DFT results

r²SCAN gives Si: silicon with 3 O added, structure 657cde an energy from the start of -0.35 eV.